First-principles data

compound & symmetry & functional & remark & m$_{h}$* (harmonic average over directions) [mₑ] \\
\hline
Ge$_{2}$N$_{2}$O & Cc & PBE & doubtful & 0.997 \\